Simulation summary

formula	symmetry	method	result	measured
orthorhombic Ba2Pt3Ga5	No. 72	r²SCAN	ρ 9.51 g cm⁻³; E_compound − E_competing phases 30 meV per atom; cohesive energy per atom 4.32 eV per atom; total DOS at the Fermi energy 0.40 per eV per atom	-
tetragonal TcBe3	No. 123	r²SCAN	ρ 5.43 g cm⁻³; E_compound − E_competing phases 54 meV per atom; cohesive energy per atom 4.70 eV per atom; total DOS at the Fermi energy 0.29 per eV per atom	-
Ni9O10	P-1	r²SCAN	ρ 6.50 g cm⁻³; E_compound − E_competing phases 34 meV per atom; cohesive energy per atom 4.83 eV per atom	-
orthorhombic Nb5Te	No. 65	r2SCAN+rVV10	ρ 8.94 g cm⁻³; E_compound − E_competing phases 58 meV per atom; cohesive energy per atom 6.18 eV per atom; total DOS at the Fermi energy 0.63 per eV per atom	-
orthorhombic PbZnSiO4	No. 33	r²SCAN	ρ 6.12 g cm⁻³; E_compound − E_competing phases -7 meV per atom; cohesive energy per atom 5.08 eV per atom	density 5.9 g/cm³ (larsenite, printed as specific gravity)
tetragonal LaY4Ag5	No. 123	r²SCAN	ρ 6.99 g cm⁻³; E_compound − E_competing phases 3 meV per atom; cohesive energy per atom 3.79 eV per atom; total DOS at the Fermi energy 0.62 per eV per atom	-
LaCu11Al	C2/m	r²SCAN	ρ 8.11 g cm⁻³; E_compound − E_competing phases 40 meV per atom; cohesive energy per atom 3.98 eV per atom; total DOS at the Fermi energy 0.33 per eV per atom	-
tetragonal CdZn4S5	No. 82	r²SCAN	ρ 4.31 g cm⁻³; E_compound − E_competing phases 7 meV per atom; cohesive energy per atom 3.11 eV per atom	-
Dy2Pd4Ga3	Cmce	r²SCAN	ρ 10.01 g cm⁻³; E_compound − E_competing phases 1 meV per atom; total DOS at the Fermi energy 0.49 per eV per atom	-
tetragonal GdTaRu2	No. 123	r²SCAN	ρ 12.61 g cm⁻³; E_compound − E_competing phases -12 meV per atom; cohesive energy per atom 6.54 eV per atom; total DOS at the Fermi energy 0.37 per eV per atom	-
vulcanite CuTe	-	rev-vdW-DF2	ρ 7.00 g cm⁻³; E_compound − E_competing phases -4 meV per atom; total DOS at the Fermi energy 0.38 per eV per atom	density 7.09 g/cm³ (orthorhombic, 298 K)
monoclinic Li5SbO5	No. 12	r²SCAN	ρ 3.68 g cm⁻³; E_compound − E_competing phases -17 meV per atom; cohesive energy per atom 4.26 eV per atom	-
monoclinic Na5GaGe2	No. 11	r²SCAN	ρ 2.61 g cm⁻³; E_compound − E_competing phases -33 meV per atom; cohesive energy per atom 2.19 eV per atom	-
CsSbCl4	P2/c	vdW-DF3-opt2	ρ 3.31 g cm⁻³; E_compound − E_competing phases 45 meV per atom	-
lacunar spinel GaTa4Se8	-	r²SCAN	ρ 8.32 g cm⁻³; E_compound − E_competing phases 6 meV per atom; cohesive energy per atom 5.10 eV per atom; total DOS at the Fermi energy 0.56 per eV per atom	-
Ho5AsTe5	C2/m	r2SCAN+rVV10	ρ 7.88 g cm⁻³; E_compound − E_competing phases 14 meV per atom; total DOS at the Fermi energy 0.32 per eV per atom	-